Calculated properties

At the r2SCAN+rVV10 level, GaN(10-10) + 4.1 Cl/nm² (adsorbed on the bare surface) (0.99 nm^2 surface supercell) (remark: from a provisional projection) shows an ICOHP_avg,before of retained N–Ga back bonds for surface N that ends up bonded to 1 added Cl of -7.05 eV and a bond-averaged ICOHP for intact back bonds from surface N with 1 added Cl to neighboring Ga, after modification of -5.23 eV.